First-principles data

With TASK on r²SCAN+rVV10 geometries, we obtain for Br-substituted 2H-MoTe2 (P63/mmc, 2.08% of Te replaced, N_Br = 5.4×10²⁰ cm⁻³) (bulk layered crystal, periodic array of neutral dopants, at the undoped r2SCAN+rVV10 lattice, site symmetry m, no spin-orbit coupling) (remark: not checked against measurements; another form is close in energy, and other methods may prefer it) a K conduction valley energy referenced to the CBM in the undoped host of 0.027 eV, a doping-induced change in the K conduction-valley energy relative to the CBM of 0.001 eV, a valence-band maximum minus the K valence-valley energy, undoped host of 0.038 eV and a change on doping in the depth of the valence valley at K below the valence band edge of -0.013 eV.